First-principles data

Sc2Si4O11 (space group P-1, no. 2), +0.8% uniaxial strain along [100] by TASK -> calculated E_gap 5.7 eV
Zr2N2O (space group I4/mmm, no. 139), +3% biaxial strain in the (100) plane, other dimensions held by DSH -> calculated E_gap 3.4 eV
Cr2Ba3O8 (space group R-3m, no. 166), +2.25% biaxial strain in the (10-10) plane, other dimensions held by hybrid DFT (HSE06) -> calculated E_gap 2.2 eV
Ti3AsO2 (space group P-3m1, no. 164), on the lattice of Ti3PO2 by hybrid DFT (HSE06) -> calculated E_gap 0.0 eV
VNi5Cu2 (space group I4/mmm) by LAK -> calculated E_gap 0.0 eV
Z-phase CrTaN by DFT (r2SCAN) -> calculated E_gap 0.0 eV
InPd6Gd2 (space group P-3m1, no. 164), +0.75% uniaxial strain along [0001] by DFT (r2SCAN) -> calculated E_gap 0.0 eV
InRh2Pu2 (space group P4/mbm, no. 127), +1.6% uniaxial strain along [100] by hybrid DFT (HSE06) -> calculated E_gap 0.0 eV